First-principles data

C1 Si3 (P3m1), (11-20) facet, 8.5 Å film; DFT (PBEsol); surface energy per unit area 0.83 J/m^2
Ag1 Ir1 (P4/mmm); DFT (PBEsol) (remark: doubtful: the cell and its end members may not have kept one structure); alloy formation energy referenced to the Fm-3m phases of iridium and silver 575.0 meV per atom
B3 N2 P1 (P3m1), (11-20) facet, 6.9 Å film; r2SCAN meta-GGA; electron affinity χ 4.44 eV
Li15 Si4 (I-43d), neutral v_Si defect, 38-atom cell, Li-rich; PBE+D4 (remark: doubtful: it includes the strain energy of another functional's geometry); defect formation enthalpy ΔH_f -0.05 eV